First-principles data

| Compound | Space group | Case | Method | Remark | Result |
|---|---|---|---|---|---|
| InGa2AlSb4 | No. 12 | - | HSE06 | - | volume 24.8 Å^3/atom |
| La2Rh3Ge | R-3m | - | MACE-MPA-0 (machine-learned potential) | - | volume 19.4 Å^3/atom |
| Ba2BiTaO6 | C2/m | - | LDA | doubtful: it includes the strain energy of another functional's geometry | heat of formation -2.93 eV/atom |
| TaAs2 | P6422 | - | OFR2 | - | average DOS within approximately ±0.2 eV of the Fermi level 0.540 states/eV per atom |
| Hf3ScTa4Ga4 | I4mm | - | PET-OMat-S (machine-learned potential) | - | volume 19.0 Å^3/atom |
| NaBaBi | F-43m | - | MGGAC | - | average electron effective mass 0.21 m0 |
| Cu2ZnHfS4 | No. 121 | biaxial ε_∥ = +0.8%, (001) plane | PBEsol | - | frequency of the lowest Γ-point optical mode (negative values denote imaginary frequencies) 60.50 cm⁻¹ |
| TiRh | Cmmm | - | TPSS | - | average DOS within approximately ±0.4 eV of the Fermi level 0.991 states/eV per atom |
| Ag3BiSe4 | No. 12 | - | SevenNet-0 (machine-learned potential) | - | heat of formation -0.11 eV/atom |
| Pt2ZrTiS4Se4 | C2/m | - | SevenNet-0+D3(BJ) (machine-learned potential) | - | volume 19.7 Å^3/atom |
| SrCaNI | No. 164 | - | HSE06 | - | theoretical E_gap 3.06 eV |
| In2Se5 | I4/m | - | PBEsol | - | average electron effective mass 0.18 m0 |
| Cu2In | No. 15 | biaxial ε_∥ = -1.2%, (010) plane | r2SCAN | - | theoretical E_gap 0.00 eV |
| SrLiSF | No. 129 | - | RPA@r²SCAN | - | heat of formation -2.81 eV/atom |
| Hf3C | No. 71 | - | HISS | - | average DOS within approximately ±0.4 eV of the Fermi level 0.509 states/eV per atom; highest Γ-point phonon frequency of the simulation cell 633.6 cm⁻¹ |
| scandium phosphate (ScPO4) | No. 65 | - | PBEsol | - | frequency of the lowest Γ-point optical mode (negative values denote imaginary frequencies) 126.0 cm⁻¹ |
| Hg3PClI2 | No. 6 | - | HSE06 | - | theoretical direct band gap 1.676 eV; directionally averaged hole effective mass (harmonic mean) 0.281 m0 |
| Fe5Pb | No. 164 | - | PET-OMat-S (machine-learned potential) | without LO-TO splitting | top zone-centre optical mode 244 cm⁻¹ |
| MgZn5S4Se2 | No. 156 | biaxial ε_∥ = -2%, (0001) plane | PBEsol+D3(BJ) | - | energy relative to the unstrained structure 7.185 meV atom⁻¹; average in-plane stress (tensile positive) -3.014 GPa |
| SrRuP | No. 129 | (001)-plane biaxial strain: -2.4%, cell clamped out of plane | PBEsol | - | average DOS within approximately ±0.2 eV of the Fermi level 0.587 states/eV per atom; energy relative to the unstrained structure 16.74 meV atom⁻¹; average in-plane stress (tensile positive) -4.956 GPa |
| TaNbRu4Pt2 | No. 139 | - | r2SCAN | - | heat of formation -0.47 eV/atom |
| sodium indate (NaInO2) | No. 122 | - | SCAN+rVV10 | doubtful: it relaxed to a cell whose proportions differ from the given one's by over 8% | volume 14.8 Å^3/atom |
| MgPt6Ga | No. 123 | - | MACE-MPA-0 (machine-learned potential) | - | frequency of the lowest Γ-point optical mode (negative values denote imaginary frequencies) 64.73 cm⁻¹ |
| NbRh2Zn | No. 123 | - | HSE06 | - | heat of formation -0.59 eV/atom |